Computed values

the reaction HI* → H* + I* on Ir(111) precovered with 1.9 (Cp) per nm² (periodic surface cell of 1.61 square nanometres) was studied in harmonic transition-state theory on RPBE//rev-vdW-DF2 (remark: the layer rearranges into a lower form than its reference; the layer has a lower arrangement that the search missed; counts from the reactant's rearranged layer; the top may be too high, as its layer is in a higher form than the reactant's; the saddle is mainly another motion than the bond's breaking), where its log10 of the forward rate constant in s⁻¹ (200 °C) equals 9.2, its log10 of the forward rate constant in s⁻¹ (300 °C) equals 9.7 and its log10 of the forward rate constant in s⁻¹ (400 °C) equals 10.1.
a V_N–2H complex near the interface of Si3N4 on the polar GaN faces (Ga-face (0001) GaN/a-Si3N4 interface 1, 5.1 Å into the Si3N4) was studied in HISS (remark: one site in one model; includes a wider rearrangement of the stack; the passivant doesn't stay bonded at the defect; not checked against measurements), where its binding energy (positive if bound) relative to 2 free H atoms (charge +1 before and after) equals 5.42 eV, its binding energy (positive if bound) relative to 2 free H atoms (Fermi level at mid-gap of GaN) equals 5.68 eV and its binding energy (positive if bound) relative to 2 free H atoms (Fermi level at the CBM of GaN) equals 3.74 eV.
An ordered monolayer of the sulfonic acid C10H5F17O3S (R-SO3H → RSO3* + H*, R = 1H,1H,2H,2H-perfluorodecyl, H* on a surface anion) on bare hexagonal La2O3(0001) (3.74 molecules per square nanometre, with 2 in the computational cell) was studied in r2SCAN+rVV10 on rev-vdW-DF2 geometries (remark: not checked against measurements; includes a rearrangement of the surface), where its reaction energy per molecule (from the uncoated surface and the gas, negative if favourable) equals -3.72 eV.
Within r2SCAN, a germanium vacancy (V_Ge) near the interface of SiO2 with (001)-oriented Si0.5Ge0.5 biaxially strained to match silicon (interface 1, 2.1 Å on the Si0.5Ge0.5 side, 2 Ge + 2 Si coordination at the site, EF = EV of Si0.5Ge0.5, vs. Ge) (remark: one site in one model; the defect moves or rebonds away from this site; includes a wider rearrangement of the stack; its rebonding leaves an atom further out short of a bond; not checked against measurements) is found to have a formation energy (charge 0) of 1.73 eV.
A Ga atom (bonded to 6 O at 1.89 to 2.25 Å) in a-In-Ga-O (cation ratio In:Ga = 1:2) (pristine structure from quench run 3) was studied in r2SCAN (remark: such values missed their lab check; a learned potential made the glass), where its quadrupole coupling C_Q of ⁷¹Ga equals 18.2 MHz and its field-gradient asymmetry η equals 0.22.
An O atom (bonded to 2 In and 1 Ga at 1.85 to 2.16 Å) in a-In-Ga-O (cation ratio In:Ga = 2:1) (pristine structure from quench run 6) was studied in HSE06 on r2SCAN geometries (remark: such values missed their lab check; a learned potential made the glass), where its quadrupole coupling C_Q of ¹⁷O equals 4.96 MHz.
Within RPBE//rev-vdW-DF2, the reaction CHCF2* → CCF2* + H* on Rh(100) is found to have an activation barrier from the adsorbed reactant of 0.36 eV.
Within r2SCAN-D4//rev-vdW-DF2, gaseous OsC8F6HN2O3 in the saturated vapor over solid Os2(C5HF6N2)2(CO)6 (C5HF6N2 has SMILES FC(F)(F)c1cc(C(F)(F)F)[n-]n1) (P-421m molecular crystal with 2 formula units in the primitive unit cell) (remark: the same calculation in rev-vdW-DF2 missed its lab check on differences between like compounds; melting and decomposition are ignored; this method overstates metal-organics' vapor pressures, on average over tenfold) is found to have a mole fraction (at the temperature where the vapor pressure is 1 Torr) of 6e-23.